First-principles data

r2SCAN+rVV10 with HSE06 band edges run on WO(P2O7) [C2/m, monoclinic], N replacing O, atomic position 4i: 0.37, 0, 0.19 finished: charge-state transition level (+/0) referenced to the VBM = 0.79 eV, charge-state transition level (+/0) under the CBM = 2.80 eV, charge-state transition level (0/-) referenced to the VBM = 1.70 eV, charge-state transition level (0/-) under the CBM = 1.89 eV
HSE06 run on β-Y2Si2O7, H at an interstitial site finished: charge-state transition level (+/-) referenced to the VBM = 4.32 eV, charge-state transition level (+/-) under the CBM = 2.28 eV
r2SCAN with HSE06 band edges run on O3-NaRhO2, interstitial Rh finished: charge-state transition level (2+/+) referenced to the VBM = 0.70 eV, charge-state transition level (2+/+) under the CBM = 2.51 eV, charge-state transition level (+/0) referenced to the VBM = 1.85 eV, charge-state transition level (+/0) under the CBM = 1.37 eV, charge-state transition level (0/-) referenced to the VBM = 2.43 eV, charge-state transition level (0/-) under the CBM = 0.79 eV
r2SCAN with HSE06 band edges run on Mg2Ti3O8 [P63mc], N on O's site, site 2b at 1/3 2/3 0.79 (remark: further charges may be stable) finished: charge-state transition level (3+/-) referenced to the VBM = 1.60 eV, charge-state transition level (3+/-) under the CBM = 2.79 eV
r2SCAN with HSE06 band edges run on beta-Ge3N4, interstitial Ge (remark: further charges may be stable) finished: charge-state transition level (2+/+) referenced to the VBM = 2.27 eV, charge-state transition level (2+/+) under the CBM = 1.43 eV, charge-state transition level (+/0) referenced to the VBM = 3.61 eV, charge-state transition level (+/0) under the CBM = 0.09 eV
HSE06 run on Ba3SiO5 [I4/mcm, tetragonal], As replacing Si finished: charge-state transition level (+/-) referenced to the VBM = 3.06 eV, charge-state transition level (+/-) under the CBM = 1.96 eV
DD-RSH-CAM run on GeSb4S7 [P21/m, monoclinic], S monovacancy, on the 2e position, fractional coordinates 0.54, 0.25, 0.32 (remark: further charges may be stable) finished: charge-state transition level (2+/2-) referenced to the VBM = 1.08 eV, charge-state transition level (2+/2-) under the CBM = 0.52 eV
PBE0 run on hexagonal La2O3 [P-3m1], Ge on La's site next to N on O's site (remark: the host may rearrange around Ge_La–N_O(-2); some electrons of Ge_La–N_O(-4) may be the host's own) finished: charge-state transition level (2-/4-) referenced to the VBM = 4.99 eV